Computed values

HSE06 on r²SCAN geometries predicts that Ni in an interstitial site at the Ga core of the perfect 60° dislocation in gallium monoarsenide [F-43m, #216] (Burgers vector 1/2⟨110⟩, line along ⟨110⟩, glide plane (111), core structure: glide set, with a 5/7 ring and a single period, one defect per 16.0 Å of line) (remark: the same calculation in r2SCAN missed its lab check in Si) has a defect–dislocation binding energy at E_F = E_V + 0.17 eV, positive for attraction of 0.34 eV and a defect–dislocation binding energy at E_F = E_V + 1.08 eV, positive for attraction of 0.89 eV.